DFT results

According to DFT-r2SCAN, Ga2ZnAuLa (space group I-4m2, no. 119) has a L* of 77, a colour parameter a* of -2, a CIELAB b* of 0.00 and a CIELAB chroma C* of 2.

According to DFT-r2SCAN, Cd3TlO4 (space group Pmn2_1, no. 31) has a L* of 38, a colour parameter a* of 13, a CIELAB b* of -17 and a CIELAB chroma C* of 21.